According to PET-MAD-S 1.6 (machine-learned potential), Ga<sub>2</sub>AlAsSb<sub>2</sub> (Imm2) (remark: without LO-TO splitting) has a highest-frequency Γ mode without LO–TO splitting of 344 1/cm. According to PET-OMAD-S (machine-learned potential), TaNbN2 (P-6) (remark: without LO-TO splitting) has a highest-frequency Γ mode without LO–TO splitting of 687 1/cm. According to SevenNet-l3i5 (machine-learned potential), Ga<sub>2</sub>CO (P-6m2) (remark: without LO-TO splitting) has a highest-frequency Γ mode without LO–TO splitting of 512 1/cm. At the PET-OMat-S (machine-learned potential) level, B<sub>4</sub>N<sub>3</sub>P (Amm2) (remark: without LO-TO splitting) shows a highest-frequency Γ mode without LO–TO splitting of 1067 1/cm.